Calculations on the recoil ejection of Mo from the surface of bare Mo(100) (kick 25° from the outward normal at a random open azimuth to the Mo atom, which has 9 Mo-Mo bonds to the surface and is outermost, 0.79 nm² cell at 0 K, one trajectory after a recoil of 8.699 eV) with r2SCAN molecular dynamics yield a mag. moment on the Mo (atomic spheres, 148.22 fs) of 4.44 Bohr magnetons, a mag. moment on the Mo (atomic spheres, 186.66 fs) of 4.50 Bohr magnetons and a mag. moment on the Mo (atomic spheres, 235.38 fs) of 4.54 Bohr magnetons.